DFT results

Mg3BN3 [P4/mmm]; r2SCAN+rVV10; static dielectric constant 12.9
BaAu$_2$P$_4$ [Fddd]; r2SCAN+rVV10; static dielectric constant 19.6